Within HSE06, the (10-11) surface of CoNi [P-3m1] (8.2 Å film) (remark: doubtful: it includes the strain energy of another functional's geometry) is found to have an E<sub>surf</sub> of 1.88 J m-2.